CuVF$_{8}$ [Cmmm] by r2SCAN+U => computed least direct gap 0.40 eV